First-principles data

transition state of the gas-phase ligand exchange Pt(acac)2 + AlH(CH3)2 → PtH(acac) + Al(acac)(CH3)2, singlet path; acac: acetylacetonate
functional: ωB97X-D3(BJ)
magnitude of the imaginary frequency: 271 cm-1
total Hirshfeld charge on the first reactant's atoms: 0.27 e

underdense amorphous InGaZnO4 of density 5.53 g/cm³, Ga atom (bonded to 5 O at 1.86 to 2.29 Å), pristine structure from quench run 3
functional: r²SCAN with semicore states
remark: such values missed their lab check; a learned potential made the glass
quadrupole coupling C_Q of ⁷¹Ga: -26.7 MHz

Si3Ge:As (P-4m2, [As] = 2.5×10²⁰ cm⁻³, 0.694% of Si sites), ordered alloy, periodic array of neutral dopants, site beside 2 Si and 2 Ge, at the undoped r2SCAN lattice, site symmetry mm2, no spin-orbit coupling
functional: LAK on r²SCAN geometries
remark: not checked against measurements; another form is close in energy, and other methods may prefer it; the sampled k-points may miss some valleys
Fermi level above the conduction band edge: 0.223 eV

(Al + F)-doped rutile TiO2 (8-f.u. cell, 1 Ti replaced with Al, 1 O replaced with F), most stable structure found, P1 symmetry, monodomain (101) film epitaxially constrained to MoO2, axes referred to ideal rutile, evaluated at fixed strain and 0 K
functional: DFT-LDA
remark: the same calculation in r2SCAN+rVV10 missed its lab check; a very soft mode makes the permittivity uncertain normal to the film; functionals disagree on how polar it is; for one orientation of the dopants; the cell is polar, so this may be a frozen ferroelectric's response; undoped rutile TiO2 comes out much too soft
mean static permittivity: 285
static permittivity normal to the film: 139
static permittivity along a: 140
static permittivity along b: 423
static permittivity along c: 291

the gas-phase dissociation SiCl3(NEtMe)⁺ → SiCl3⁺ + NEtMe
functional: ωB97M-V//ωB97X-D3(BJ)
remark: not checked against measurements
dissociation energy at 0 K: 3.50 eV

In-Ga-Zn oxide (amorphous, 1:3:2 metal atomic ratio), O atom (neighbours Ga at 1.85 Å (which has 3 O), Zn at 1.91 Å (5 O), Ga at 2.15 Å (5 O), In at 2.28 Å (6 O); 3.18 Å from the defect) at an O vacancy holding one H (charge 0; as H on metal; the missing O was bonded to 2 Ga and 1 Zn; nearest metals Ga at 1.8 Å, Ga at 1.9 Å, Zn at 2.6 Å, Ga at 3.5 Å and Zn at 3.6 Å)
functional: HSE06 on r²SCAN geometries
remark: not checked against measurements; a learned potential made the glass; this form is never the stable one in HSE06
isotropic ¹⁷O hyperfine coupling: -49.1 MHz
principal ¹⁷O hyperfine value (smallest in size): -38.9 MHz
principal ¹⁷O hyperfine value (middle in size): -39.4 MHz
principal ¹⁷O hyperfine value (largest in size): -69.0 MHz

gas-phase ion-pair formation e⁻ + AlMe2(OPh) → AlMe2⁺ + OPh⁻ + e⁻
functional: B2GP-PLYP-D3(BJ)//ωB97X-D3(BJ)
remark: not checked against measurements
thermochemical threshold energy at 0 K: 8.26 eV

hydroxylated α-Al2O3(0001) termination with 15.3 μ-OH/nm², Al atom (bonded to 3 Cl, and to O of the surface) of intact adsorbed AlCl3, adsorbate coverage of 0.73 per nm²
functional: r²SCAN on r²SCAN+rVV10 geometries
Bader charge of Al (ground state): 2.41 e
Bader charge of Al (with the core hole, counting its charge): 2.65 e
adsorbate's gain of Bader electrons with the core hole (which overstates the charge transfer): 0.19

Heusler Rh2CuSn in Fm-3m
functional: RPBE
lattice constant a: 6.2627 Å
expt.: a = 6.146 Å (Heusler)

gas-phase abstraction Rh(Me-amd)(CO)2 + OH → Rh(CH3NC(CH2)NCH3)(CO)2 + H2O, Me-amd: N,N'-dimethylacetamidinate
functional: ωB97X-D3(BJ)
reaction entropy at 298 K and 1 bar: -2.6 J/(mol K)
zero-point contribution to the reaction enthalpy: -2.2 kJ/mol

aqueous conversion of [In(SO4)(OH)(H2O)4] (octahedral, singlet, ligand bound by 1 sulfuryl O) to [In(SO4)(OH)(H2O)5] (pentagonal bipyramidal, singlet, ligand bound by 1 sulfuryl O), balanced by liquid water; ligand, in any protonation state: sulfate
functional: PBE0-D3(BJ)/SMD//B3LYP-D4 with no outer waters
remark: not checked against measurements
standard Gibbs energy change at 25 °C: 31.4 kJ/mol

tetragonal SrAg2Si2 in I4/mmm, No. 139, (100) single crystal, transport along [010], fully diffuse surface scattering (p = 0)
functional: r²SCAN + a Boltzmann size-effect model
remark: not checked against measurements; its bulk resistivity comes from a calculation that missed its lab check
square-wire resistivity at 295 K (5 nm wide): 48.0 μΩ cm
square-wire resistivity at 295 K (10 nm wide): 29.7 μΩ cm
square-wire resistivity at 295 K (20 nm wide): 20.4 μΩ cm

(111) SrTiO3/SrSnO3 perovskite SL, cation planes per layer: 2/2, stress: zero, SG Pc
functional: HSE06 on r²SCAN+rVV10 geometries
remark: not checked against measurements
computed band gap: 4.3 eV

alpha-AlF3 in R-3c, interstitial Ta, with the pure elements as reservoirs
functional: HSE
remark: a lower state may be missing; a hybrid suits this metal reservoir poorly; not checked against measurements
formation energy with Fermi level in mid gap: 5.97 eV
most stable charge with Fermi level in mid gap: 2 e
formation energy with Fermi level at valence band top (charge +4): -12.63 eV
formation energy with Fermi level at valence band top (charge +3): -9.30 eV
formation energy with Fermi level at valence band top (charge +2): -4.57 eV
formation energy with Fermi level at valence band top (charge +1): 1.65 eV

Si in Fd-3m, No. 227, ordered substitutional alloy with O occupying 1/16 of the Si sites, neutral Imm2 Si15O cell, (111)[11-2] shear, other stress components relaxed
functional: r²SCAN
remark: not checked against measurements; the cell distorts with no load, and only one orientation of that was followed; earlier instabilities weren't tested
ideal shear strength (first peak of the true stress): 7.56 GPa
engineering shear strain at the peak stress: 31.5 %
change in the ideal shear strength from the pure host's: -20.1 %

Mg-Hf co-doped wurtzite Al0.67Sc0.33N with 2.08% Mg and 2.08% Hf on the cation sites, stress-free, Al30Sc16HfMgN48 SQS supercell, one configuration
functional: r²SCAN
remark: the same calculation in r2SCAN+rVV10 missed its lab check
electromechanical coupling kt²: 20.7 %

SiH3SiHSiH3 adsorbed on Si-terminated C54-TiSi2(111)
functional: rev-vdW-DF2
remark: this method missed its lab check
formation energy (against SiH4(g) and H2(g)): -0.74 eV

the gas-phase reaction GeMe(OH)3 → GeMe(OH)2 + OH
functional: CCSD(T)//PBE0-D3(BJ)
remark: not checked against measurements
bond dissociation enthalpy at 298 K: 453.5 kJ/mol

amorphous indium zinc oxide with an atomic In:Zn ratio of 1:3, O atom (bonded to 2 In and 2 Zn; 3.89 Å from the defect) at an O vacancy holding two H (charge +2; as one H on metal and a hydroxyl; the missing O was bonded to 1 In and 3 Zn; nearest metals Zn at 2.0 Å, Zn at 2.3 Å, Zn at 2.4 Å, In at 2.4 Å and Zn at 3.2 Å)
functional: LAK on r²SCAN geometries
remark: such values missed their lab check; a learned potential made the glass
quadrupole coupling C_Q of ¹⁷O: 3.39 MHz

*MoO(NH)(OH) → *MoO(H2O)N on β-Mo2N(001) (Mo/N termination)
functional: rev-vdW-DF2
N-H distance in the transition state (breaking bond): 1.26 Å
H-O distance in the transition state (forming bond): 1.28 Å
magnitude of the transition state's imaginary frequency (rigid slab): 1240 cm-1
net Bader charge on the adsorbate in the transition state: -1.07 e
zero-point correction to the forward barrier: -0.13 eV

Σ13 (510)[001] symmetric tilt grain boundary in rock-salt MgO
functional: r²SCAN
shortest Mg-Mg distance: 2.80 Å
shortest Mg-O distance: 1.92 Å
shortest O-O distance: 2.80 Å

gaseous TeH(NMe2), name: (dimethylamido)hydridotellurium
functional: ωB97M-V without VV10//ωB97X-D3(BJ)
dipole moment: 0.91 D

atomic phosphorus adsorbed as a layer on Rh(211), simulation cell of 1.07 nm² in the surface plane
functional: RPBE//rev-vdW-DF2
remark: the surface itself rearranges
mean formation energy per adsorbate (16.9 per nm², against PH3(g) and H2(g)): -0.77 eV

B-Ta2O5, Mo_i
functional: DD-RSH-CAM
remark: a lower state may be missing; this method missed its lab check on levels
emission width at 300 K (electron capture at charge +5): 0.74 eV

tetragonal (P42/nmc) HfO2 with La on 12.5% of the cation sites and Nb on 12.5% of the cation sites, stress-free, one quasi-random Hf24La4Nb4O64 cell
functional: DFT-LDA
remark: the same calculation in r2SCAN+rVV10 missed its lab check
energy relative to the polar Pca21 phase: -28.3 meV per formula unit

CH3NH(ads) → CH2NH(ads) + H(ads) on TiN(100) with mixed N/Ti termination
functional: optB88-vdW//rev-vdW-DF2
remark: the same calculation in rev-vdW-DF2 missed its lab check; the top lies below the separated reactants or products
activation barrier from the adsorbed reactant: 0.97 eV

gaseous pyrazole
functional: ωB97X-D3(BJ)
zero-point energy: 1.964 eV

tetragonal WSi2 in I4/mmm, No. 139, C11b crystal, stretched equibiaxially in the (110) plane, thickness unconstrained
functional: GGA-PBEsol
mean in-plane true stress (at 0.8% biaxial strain): 4.59 GPa
mean in-plane true stress (at 2% biaxial strain): 10.7 GPa
mean in-plane true stress (at 4% biaxial strain): 18.9 GPa
mean in-plane true stress (at 6% biaxial strain): 25.2 GPa
mean in-plane true stress (at 8% biaxial strain): 29.9 GPa

ZB GaAs, H_i–H_i pair, charge 0, Cs but nearly D2d symmetry, local vibrational mode: the 2nd highest of 4, mainly a rattling of the whole H2 molecule
functional: HSE06 at r²SCAN's lattice
harmonic wavenumber (64-site cell, one k-point): 725 cm-1

clean (0001) face of hexagonal-phase La2O3, reaction La* + B(CH3)3(g) → [1 B in La's place]* + La(CH3)3(g) at a top La atom (originally bonded to 6 O), lateral cell area of 1.20 nm²
functional: ωB97M-V//r²SCAN+rVV10
remark: not checked against measurements
reaction energy of the conversion: 5.89 eV

reaction Ir(Cp)* + O* → Ir* + cyclo[CH(O)CHCHCHCH]* on Ir(111)
functional: r²SCAN+rVV10//rev-vdW-DF2
remark: the same calculation in rev-vdW-DF2 missed its lab check; the saddle is only one stage's, and another may be higher; a much lower path may exist; DFT didn't follow the whole path
activation barrier from the separately adsorbed reactants: 2.56 eV

CsCl-type RuAl with a Σ19 (331)[1-10] symmetric tilt grain boundary
functional: r²SCAN
radius of the largest interstitial hole, to the nearest nucleus: 2.16 Å